| formula | symmetry | case | functional | D(E) averaged from about 0.4 eV below to about 0.4 eV above EF [states/eV per atom] |
|---|---|---|---|---|
| Ta2OsIr2NiZn2 | C222 | at 15 GPa | DFT-LDA | 0.415 |